Computed values

When Y$_{5}$Ir$_{2}$In$_{4}$ (Pbam) is calculated with DFT-r2SCAN, the density of electronic states g(E) within roughly 0.4 eV on either side of the Fermi level is 0.511 states/eV per atom.

We ran DFT-PBEsol on Na$_{5}$BrI$_{4}$ (I4/mmm) and found that its Θ$_{D}$ (elastic) is 168.7 K.

We ran MACE-MPA-0 (machine-learned potential) on PdAu3Sn6 (P21/c) and found that its K$_{0}$ is 57 GPa.

When a substitutional gold impurity at the silicon site ($\mathrm{Au_{Si}}$) in ZnSiO$_{3}$ ilmenite (1 of 8 replaced) is calculated with OFR2, the net μ$_{spin}$ per cell is 0.999 Bohr magnetons and the largest atomic spin magnetic moment is 0.339 Bohr magnetons.